First-principles data

- ordered Hf$_{1.5}$Ti$_{0.5}$N (space group #38): MACE-MPA-0 (machine-learned potential) wavenumber of the lowest-lying optical phonon at the Brillouin zone centre (negative if imaginary) 39.47 cm⁻¹
- HfSe$_2$ (hafnium selenide), ultrathin sheet: PBE+D3(BJ) wavenumber of the lowest-lying optical phonon at the Brillouin zone centre (negative if imaginary) 90.16 cm⁻¹
- TaCdSe$_2$ (tantalum cadmium selenide) (space group #187): rev-vdW-DF2 wavenumber of the lowest-lying optical phonon at the Brillouin zone centre (negative if imaginary) 26.53 cm⁻¹
- SnBi$_2$Te$_4$ (tin bismuth telluride), ultrathin sheet: PET-OMat-S (machine-learned potential) wavenumber of the lowest-lying optical phonon at the Brillouin zone centre (negative if imaginary) 24.95 cm⁻¹
- SnSi3 (space group P3m1): LDA wavenumber of the lowest-lying optical phonon at the Brillouin zone centre (negative if imaginary) 66.30 cm⁻¹
- PbTi2NbO6 (space group P4/mmm): MACE-MPA-0 (machine-learned potential) wavenumber of the lowest-lying optical phonon at the Brillouin zone centre (negative if imaginary) -256.9 cm⁻¹
- KLiPdBr$_4$ (potassium lithium palladium bromide) (space group #47): PBE wavenumber of the lowest-lying optical phonon at the Brillouin zone centre (negative if imaginary) -147.1 cm⁻¹
- Y$_6$GaAlN$_8$ (yttrium gallium aluminum nitride) (space group #156): MACE-MPA-0 (machine-learned potential) wavenumber of the lowest-lying optical phonon at the Brillouin zone centre (negative if imaginary) 39.74 cm⁻¹
- ordered Ga$_{0.5}$Al$_{0.5}$P (space group #156), +1.5% uniaxial strain along [11-20], other dimensions held: PBE wavenumber of the lowest-lying optical phonon at the Brillouin zone centre (negative if imaginary) 68.94 cm⁻¹, relative permittivity ε$_r$ (electronic contribution, averaged over directions) 9.326, n$_{avg}$ (long-wavelength limit, mean over directions) 3.054
- Ir-Pt compound IrPt (space group #166), +3% biaxial strain in the (10-10) plane: PBEsol wavenumber of the lowest-lying optical phonon at the Brillouin zone centre (negative if imaginary) 94.86 cm⁻¹
- rock-salt VC (space group Fm-3m), +1.6% biaxial strain in the (001) plane, other dimensions held: GFN1-xTB (tight binding) wavenumber of the lowest-lying optical phonon at the Brillouin zone centre (negative if imaginary) 388.9 cm⁻¹
- Ga$_3$ScO$_6$ (gallium scandium oxide) (space group #146): SevenNet-l3i5 (machine-learned potential) wavenumber of the lowest-lying optical phonon at the Brillouin zone centre (negative if imaginary) 145.3 cm⁻¹
- SnSi2 (space group Imm2): PBEsol wavenumber of the lowest-lying optical phonon at the Brillouin zone centre (negative if imaginary) 65.83 cm⁻¹
- GeMgN$_2$ (space group #156): RPBE wavenumber of the lowest-lying optical phonon at the Brillouin zone centre (negative if imaginary) 156.7 cm⁻¹
- 2H-MoTe$_2$, -1% biaxial strain in the (0001) plane: rev-vdW-DF2 wavenumber of the lowest-lying optical phonon at the Brillouin zone centre (negative if imaginary) 24.68 cm⁻¹
- CHf$_2$N$_3$Zr$_2$ (space group #160): PET-OMat-S (machine-learned potential) wavenumber of the lowest-lying optical phonon at the Brillouin zone centre (negative if imaginary) 87.25 cm⁻¹
- AlN (aluminum nitride): SevenNet-0 (machine-learned potential) wavenumber of the lowest-lying optical phonon at the Brillouin zone centre (negative if imaginary) 221.1 cm⁻¹
- ordered Sc$_{0.5}$Ga$_{0.5}$N (space group #123): MACE-MPA-0 (machine-learned potential) wavenumber of the lowest-lying optical phonon at the Brillouin zone centre (negative if imaginary) -46.73 cm⁻¹
- PbTiO3 (space group P4mm), +2.4% biaxial strain in the (001) plane: vdW-DF-C09 wavenumber of the lowest-lying optical phonon at the Brillouin zone centre (negative if imaginary) -154.6 cm⁻¹
- NbO$_6$Pb$_2$Sb (space group #25): MACE-MPA-0 (machine-learned potential) wavenumber of the lowest-lying optical phonon at the Brillouin zone centre (negative if imaginary) -182.6 cm⁻¹
- AlB$_2$Sb$_3$ (space group #44): PBE wavenumber of the lowest-lying optical phonon at the Brillouin zone centre (negative if imaginary) 69.58 cm⁻¹
- VMo$_2$TaC$_4$ (vanadium molybdenum tantalum carbide) (space group #160): PET-OMAD-S (machine-learned potential) wavenumber of the lowest-lying optical phonon at the Brillouin zone centre (negative if imaginary) 98.98 cm⁻¹
- BaAuInAs2 (space group P3m1): MACE-MPA-0 (machine-learned potential) wavenumber of the lowest-lying optical phonon at the Brillouin zone centre (negative if imaginary) 44.69 cm⁻¹
- ordered Sn$_{0.5}$Ge$_{0.5}$C$_7$ (space group #44): PET-MAD-S 1.6 (machine-learned potential) wavenumber of the lowest-lying optical phonon at the Brillouin zone centre (negative if imaginary) 196.2 cm⁻¹
- Ru, -2.4% biaxial strain in the (11-20) plane: MACE-MPA-0 (machine-learned potential) wavenumber of the lowest-lying optical phonon at the Brillouin zone centre (negative if imaginary) 197.6 cm⁻¹
- LiAgCl$_2$ (lithium silver chloride) (space group #141): PET-MAD-S 1.6 (machine-learned potential) wavenumber of the lowest-lying optical phonon at the Brillouin zone centre (negative if imaginary) 29.34 cm⁻¹
- NaSbTe$_2$ (space group #166), +1.2% uniaxial strain along [0001]: PBE+D3(BJ) (remark: doubtful) wavenumber of the lowest-lying optical phonon at the Brillouin zone centre (negative if imaginary) 86.39 cm⁻¹
- TaO$_2$ (tantalum oxide), ultrathin sheet: SevenNet-l3i5 (machine-learned potential) wavenumber of the lowest-lying optical phonon at the Brillouin zone centre (negative if imaginary) 248.4 cm⁻¹
- Co-Ag-Al compound CoAgAl (space group #156): PET-OMat-S (machine-learned potential) wavenumber of the lowest-lying optical phonon at the Brillouin zone centre (negative if imaginary) 79.29 cm⁻¹
- HfNiTi$_2$Si$_4$ (hafnium nickel titanium silicide) (space group #123): SevenNet-0 (machine-learned potential) (remark: doubtful: it relaxed to a cell whose proportions differ from the given one's by over 8%) wavenumber of the lowest-lying optical phonon at the Brillouin zone centre (negative if imaginary) -131.3 cm⁻¹
- Ti$_3$Mn$_3$InP (titanium manganese indium phosphide) (space group #38): PET-OMat-S (machine-learned potential) wavenumber of the lowest-lying optical phonon at the Brillouin zone centre (negative if imaginary) 95.47 cm⁻¹
- ordered Si$_{0.5}$Sn$_{0.5}$ (space group #166): r2SCAN wavenumber of the lowest-lying optical phonon at the Brillouin zone centre (negative if imaginary) 57.00 cm⁻¹